First-principles data

crystal, space group, system, experiment, theory, remark, electron affinity [eV]
Sn2Ge2Se3S, -, sheet, -, LDA, doubtful, 4.05
NbOI2, "C2, no. 5", "sheet, 3 monolayers", -, PBE+D3(BJ), -, 4.43
monoclinic KO3Cl (010) surface, -, 5.6-Å-thick slab, -, HSE06@PBE, -, 1.01
rhombohedral CrBr3, -, "sheet, layer number N = 1", -, LDA, -, 4.96
Ga2AlSb3, P3m1, "(11-20) surface, 8.8 Å film", -, HSE06@PBE, -, 3.73
GeSi5, P3m1, "(11-20) surface, 3.9 Å film, hydrogen-capped", -, WC, -, 2.95
CdHgSSe (11-20) surface, "R3m, no. 160", 4.2-Å-thick slab, -, PBE+D3, -, 3.94
InGaS3, R3c, "(11-20) surface, 9.5 Å film", -, PBE0@PBE, -, 4.87
chalcopyrite ZnSnSb2 (110) surface, -, 4.4-Å-thick slab, -, HSE06, -, 4.14
Hf3SeS5, -, sheet, -, HSE06@PBE, -, 5.41
InGaAlSb3 (indium gallium aluminum antimonide), "Imm2, no. 44", "(100) face, 11.1-Å-thick slab", -, PBE+D3, -, 4.06
BiSbTe3, "C2/m, no. 12", "sheet, layer number N = 1", -, HSE06@PBE, -, 4.03
Ba2ScTaS6, R-3, "(11-20) surface, 10.6 Å film", -, PBE, -, 4.88
β-Si3N4 (0001) surface, -, 7.3-Å-thick slab, Si3N4 (amorphous): electron affinity 2 eV, r2SCAN, -, 3.70
InGaSb2, P3m1, "(11-20) surface, 4.5 Å film", -, HSEsol, -, 3.66
Al4P3As (11-20) surface, "R3m, no. 160", 7.9-Å-thick slab, -, PBE+D3, -, 4.44
Ba3In2O6, I4/mmm, "(101) surface, 8.2 Å film", -, rev-vdW-DF2, -, 3.62
GeSe, -, sheet, -, PBE, -, 3.40
Cs3HF2 (001) surface, "Immm, no. 71", 6.4-Å-thick slab, -, PBEsol+D3(BJ), -, 0.80
AlB2N2P, Imm2, "(100) surface, 6.7 Å film", -, PBE+D3, -, 4.13
MgZn3O4, R3m, "(11-20) surface, 6.5 Å film", -, LDA, -, 4.47
rocksalt PbSe (001) surface, -, 9.1-Å-thick slab, PbSe (Fm-3m): electron affinity 4.2 eV, PBEsol, -, 3.78
Mg4ZnO5 (magnesium zinc oxide), "C2/m, no. 12", "(100) face, 17.2-Å-thick slab", -, r2SCAN, -, 3.83
Li3GaAl2O6 (lithium gallium aluminum oxide), "C2/m, no. 12", "(100) face, 8.7-Å-thick slab", -, PBEsol, -, 2.66
InS (indium sulfide), -, "S-site P in a sheet, 12.5% P substitution", -, PBEsol, -, 5.90
WMoS2Se2, "Cm, no. 8", "sheet, 3 monolayers", -, optB86b-vdW, doubtful, 3.77
CdZnTe2 (cadmium zinc telluride), "P3m1, no. 156", "(11-20) face, 13.3-Å-thick slab", -, r2SCAN+D3(BJ), -, 3.56
ZrGeO4 (010) surface, "Cmmm, no. 65", 13.5-Å-thick slab, -, r2SCAN, -, 5.83
SiO2 (110) surface, "I-4, no. 82", 18.8-Å-thick slab, SiO2 (amorphous): electron affinity 0.9 eV (298 K), PBE, -, 4.33
Al2O3 (aluminum oxide), "R-3, no. 148", "(11-20) face, 9.6-Å-thick slab", Al2O3 (amorphous): electron affinity 3 eV, HSE06@PBE, -, 3.18
InGaBAs3 (11-20) surface, "P3m1, no. 156", 7.9-Å-thick slab, -, r2SCAN, -, 4.12
MgIn2TiN4 (magnesium indium titanium nitride), "P-6m2, no. 187", "(11-20) face, 7.0-Å-thick slab", -, PBEsol, -, 3.89